With optB88-vdW//rev-vdW-DF2, we obtain for the reaction Ru(CH2CHCHCH2)(PhEt)* → Ru(PhEt)* + CH2CHCHCH2* on Ru(0001) precovered with 7.5 NH per nm² (1.59 nm² cell, PhEt: ethylbenzene) (remark: the same calculation in rev-vdW-DF2 missed its lab check on clean surfaces' barriers; the layer has a lower arrangement that the search missed; the barrier may be far too high, as the path may not begin at the reactant's lowest pose; a lower path may have been missed; only an estimate, as no saddle converged) a TS energy vs. gas-phase reactant of 0.18 eV. With optB88-vdW//rev-vdW-DF2, we obtain for the reaction HCOOH* → HCO* + OH* on Mo(321) precovered with 1.2 C6H6 per nm² (1.67 nm² cell) (remark: the same calculation in rev-vdW-DF2 missed its lab check on clean surfaces' barriers; any barrier to entering the layer is left out) a TS energy vs. gas-phase reactant of -1.65 eV.